Task: estimate the ωB97M-V/SMD//B3LYP-D4 result for the cleavage of the Hf–O bond by HF in water for the Hf(OH)3-OHf(OH)3 cluster model of HfO2 (no further explicit waters, etchant at 1 mol/L, a path on which the metal first binds the new group) (remark: this method missed its lab check; includes the metal's uptake of water; the metal may hold too few waters; forms with a further bridge, which can be much lower, were left out).
Answer: reactant complex (RC) electronic energy relative to infinitely separated reactants -49.6 kJ/mol, ΔE_elec of TS1 (Hf–F formation, H transfer) vs. separated reactants -45.4 kJ/mol, electronic energy of the first intermediate (bond intact, new non-water ligand on the metal) relative to the separated reactants -131.2 kJ/mol, Eel(TS2, H transfer) − Eel(separated reactants) -55.6 kJ/mol, electronic energy of the second reaction intermediate referenced to the free reactants (before bond cleavage, metal bearing a new non-water ligand) -109.2 kJ/mol and TS3 electronic energy (Hf-O bond breaks, vs. free reactants) -64.8 kJ/mol

Task: estimate the ωB97M-V/SMD//B3LYP-D4 result for the aqueous cleavage of the Al-O bond of AlCl2(H2O)-OAl(OH)2(H2O) (a cluster model of Al2O3) by HF2⁻ (3 further explicit waters, etchant at 1 mol/L, a path on which the metal first binds the new group) (remark: this method missed its lab check; includes the metal's uptake of water; the metal may hold too few waters; forms with a further bridge, which can be much lower, were left out).
Answer: reactant complex (RC) electronic energy relative to infinitely separated reactants -115.8 kJ/mol, ΔE_elec of TS1 (Al–F formation, H transfer) vs. separated reactants -97.6 kJ/mol, electronic energy of the first intermediate (bond intact, new non-water ligand on the metal) relative to the separated reactants -163.5 kJ/mol, electronic energy of the second transition state relative to the separated reactants, Al-F forms and H transfer -110.7 kJ/mol, electronic energy of the second reaction intermediate referenced to the free reactants (before bond cleavage, metal bearing a new non-water ligand) -181.6 kJ/mol and TS3 electronic energy (Al-O bond breaks, vs. free reactants) -128.9 kJ/mol

Q: What does ωB97M-V/SMD//B3LYP-D4 give for Si-Si bond oxidation by H2O2 with F⁻ ions in aqueous solution, SiH2(OH)-SiH3 cluster model of silicon (3 further explicit waters, etchant at 1 mol/L, its parts already together, multistep oxidation) (remark: this method missed its lab check)?
A: The reactant complex (RC) electronic energy relative to infinitely separated reactants is -38.6 kJ/mol, the first-intermediate (adduct) electronic energy relative to the free reactants is -3.7 kJ/mol, the electronic energy change from the isolated reactants to transition state 2 (2 transfers of hydrogen) is 13.6 kJ/mol, the INT2 (adduct) electronic energy relative to infinitely separated reactants is -9.0 kJ/mol, the electronic energy of the third transition state relative to the separated reactants (Si-O forms, Si-Si breaks, O-O breaks and H transfer) is 28.8 kJ/mol and the electronic energy of the product complex relative to the isolated reactants is -580.9 kJ/mol.

Q: What does ωB97M-V/SMD//B3LYP-D4 give for aqueous acid attack by H3O⁺ on cluster-modeled InAs (In(OH)2(H2O)-AsH2) with hydrolytic In-As bond rupture (4 further explicit waters, etchant at 1 mol/L, hydrolysis) (remark: this method missed its lab check; includes the metal's uptake of water; the metal may hold too few waters)?
A: The reactant complex (RC) electronic energy relative to infinitely separated reactants is -125.5 kJ/mol, the electronic energy of the first transition state relative to the separated reactants (3 H transfers) is -9.9 kJ/mol, the electronic energy of the intermediate relative to the separated reactants (with the bond whole and no new group other than water on the metal) is -73.9 kJ/mol, the TS2 electronic energy (In-As bond breaks, vs. free reactants) is -50.3 kJ/mol and the electronic energy of the product complex relative to the isolated reactants is -66.9 kJ/mol.

Q: What does ωB97M-V/SMD//B3LYP-D4 give for aqueous-phase scission of the hafnium–oxygen bond in HfF3-OHf(OH)3 (a molecular model for HfO2) by the F⁻ ion (3 further explicit waters, etchant at 1 mol/L, a path on which the metal first binds the new group) (remark: this method missed its lab check; includes the metal's uptake of water; the metal may hold too few waters; forms with a further bridge, which can be much lower, were left out)?
A: The reactant complex (RC) electronic energy relative to infinitely separated reactants is -187.0 kJ/mol, the electronic energy of the first transition state (Hf-F bond formation) relative to the separated reactants is -164.9 kJ/mol, the relative electronic energy of the intermediate with the bond uncleaved and a new ligand other than water at the metal center (separated reactants = 0) is -257.6 kJ/mol, the TS2 electronic energy (Hf-O bond breaks, vs. free reactants) is -182.4 kJ/mol and the electronic energy of the product complex relative to the isolated reactants is -206.8 kJ/mol.

Task: estimate the ωB97M-V/SMD//B3LYP-D4 result for the aqueous cleavage of the Si-H bond of Si(SiH3)2(OH)-H (a cluster model of silicon) by HF with H3O⁺ (3 further explicit waters, etchant at 1 mol/L, its parts already together, associative path) (remark: this method missed its lab check).
Answer: reactant complex (RC) electronic energy relative to infinitely separated reactants -35.3 kJ/mol, ΔEel(separated reactants → TS1, Si–F formation + 2 H transfers) -15.3 kJ/mol, E_elec rel. to isolated reactants (INT, adduct) -45.2 kJ/mol, electronic energy of the second transition state relative to the separated reactants (Si-H breaks and 2 H transfers) 21.3 kJ/mol and electronic energy of the product complex relative to the isolated reactants -111.2 kJ/mol

Q: What does ωB97M-V/SMD//B3LYP-D4 give for the aqueous cleavage of the Si-N bond of Si(CH3)3-NHSiH3 (a cluster model of SiCN) by HO2⁻ (keeping its O-O bond) (3 further explicit waters, etchant at 1 mol/L, direct path with no adduct) (remark: this method missed its lab check)?
A: The reactant complex (RC) electronic energy relative to infinitely separated reactants is -36.3 kJ/mol, the electronic energy of the transition state relative to the separated reactants, Si-O forms, Si-N breaks and H transfer is 24.7 kJ/mol and the electronic energy of the product complex relative to the isolated reactants is -61.9 kJ/mol.

Task: estimate the ωB97M-V/SMD//B3LYP-D4 result for the aqueous Si(OH)3-NHSi(CH3)3 + HF + H3O⁺ reaction (Si–N cleavage, SiCN cluster model) (3 further explicit waters, etchant at 1 mol/L, its parts already together, associative path) (remark: this method missed its lab check).
Answer: reactant complex (RC) electronic energy relative to infinitely separated reactants -85.3 kJ/mol, electronic energy of the first transition state (Si-F bond formation) relative to the separated reactants -65.8 kJ/mol, E_elec rel. to isolated reactants (INT, adduct) -124.7 kJ/mol, TS2 electronic energy (Si-N bond breaks, vs. free reactants) -89.0 kJ/mol and electronic energy of the product complex relative to the isolated reactants -171.0 kJ/mol